Fe2Rh5Si (iron rhodium silicide) [No. 55], (0 4 1) slab by r²SCAN -> E_vac − E_F 4.8 eV